First-principles data

[LC-ωPBE-D3(BJ)/SMD//B3LYP-D4 with no outer waters and a literature proton hydration energy] ionization of [Si(C2O4)2(H2O)2] in water to its conjugate base [Si(C2O4)2(OH)(H2O)]⁻ and H⁺, ligand, in any protonation state: oxalate (remark: the same calculation in ωB97M-V/SMD missed its lab check; the method's mean absolute error on like measurements is 4.1 log units): pK_a at 25 °C = -8.0
[PBE0-D3(BJ)/SMD//B3LYP-D4 with 12 explicit outer waters] acid dissociation [Zn(NH3)(H2O)5]²⁺ ⇌ [Zn(NH3)(OH)(H2O)4]⁺ + H⁺ in water (remark: the same calculation in ωB97M-V/SMD missed its lab check; the method's mean absolute error on like measurements is 2.2 log units): pK_a at 25 °C = 7.1
[PBE0-D3(BJ)/SMD//B3LYP-D4 with no outer waters and a literature proton hydration energy] acid dissociation [Ce(C5H7O2)(H2O)7]²⁺ ⇌ [Ce(C5H7O2)(OH)(H2O)5]⁺ + H2O + H⁺ in water, ligand, in any protonation state: acetylacetonate (remark: the same calculation in ωB97M-V/SMD missed its lab check; the method's mean absolute error on like measurements is 4.1 log units): pK_a at 25 °C = 12.2
[ωB97M-V/C-PCM//B3LYP-D4 with no outer waters and a literature proton hydration energy] ionization of aqueous C6H5NO2 to C6H4NO2⁻ and H⁺, ligand, in any protonation state: picolinate (remark: the same calculation in ωB97M-V/SMD missed its lab check): pK_a at 25 °C = 6.8
[LC-ωPBE-D3(BJ)/SMD//B3LYP-D4 with no outer waters and a literature proton hydration energy] acid dissociation [Cd(C2H3N3)(H2O)5]²⁺ ⇌ [Cd(C2H2N3)(H2O)5]⁺ + H⁺ in water, ligand, in any protonation state: 1,2,4-triazole (remark: the same calculation in ωB97M-V/SMD missed its lab check; the method's mean absolute error on like measurements is 4.1 log units): pK_a at 25 °C = 9.3
[ωB97M-V/C-PCM//B3LYP-D4 with no outer waters and a literature proton hydration energy] loss of H⁺ from [Co(H2PO4)(H2O)5]⁺ to give [Co(HPO4)(H2O)5] in water, ligand, in any protonation state: phosphate (remark: the same calculation in ωB97M-V/SMD missed its lab check; a structure keeps a stray imaginary mode): pK_a at 25 °C = 4.2
[ωB97M-V/C-PCM//B3LYP-D4 with no outer waters and a literature proton hydration energy] aqueous-phase deprotonation [Cr(C3H4N2)(H2O)5]³⁺ → [Cr(C3H4N2)(OH)(H2O)4]²⁺ + H⁺, ligand, in any protonation state: imidazole (remark: the same calculation in ωB97M-V/SMD missed its lab check): pK_a at 25 °C = -9.7
[ωB97M-V/SMD//B3LYP-D4 with 12 explicit outer waters] the aqueous equilibrium [Pd(OH)2(H2O)4]²⁺ ⇌ [Pd(OH)3(H2O)3]⁺ + H⁺ (remark: this method missed its lab check; the method's mean absolute error on like measurements is 1.6 log units; a structure keeps a stray imaginary mode): pK_a at 25 °C = -0.6, standard Gibbs free energy of reaction at 25 °C = -3.5 kJ mol⁻¹